DFT results

PtCo3Si4 (Amm2), (010) biaxial strain, ε = +1% | DFT (PBEsol) | unit cell dimension a 3.466 angstrom | lattice parameter b 5.581 angstrom | unit-cell parameter c 9.787 angstrom | mass density 8.495 g cm⁻³ | mean nearest-neighbour distance 2.345 angstrom | min. Co–1NN distance 2.310 angstrom